We ran r2SCAN+rVV10 on a surface Co atom (bonded to 9 Co, and to C of the adsorbate; level with the adsorbate-free surface's top heavy atom) beside intact adsorbed PhSH on bare Co(0001) slab (adsorbed at a surface density of 1.19 × 10¹⁴ per cm²) (remark: at best metastable, as a reacted form is lower) and found that its minimum Co–Co bond length is 2.38 Å, its longest Co-Co bond distance is 2.54 Å and its distance from surface Co to the bonded C atom of the adsorbate is 2.03 Å.